RPBE ΔSCF on r²SCAN+rVV10 geometries gives a surface Co atom (bonded to 9 Co, and to C of the adsorbate; 0.1 Å above the adsorbate-free surface's top heavy atom; one of 6 alike) beside reacted AlMe3 (split into CH3Al (on Co) and 2 × CH3 (on Co)) on bare Co(0001) slab (coverage 1.19 per nm²) (remark: its lab check passed, but had no case like this; its calibration, in a metal, may not carry over; other products may be lower; about the mean of a spin-split line) a Co 2p3/2 binding energy (referenced to the Fermi level, calibrated to one measured line) of 778.20 eV.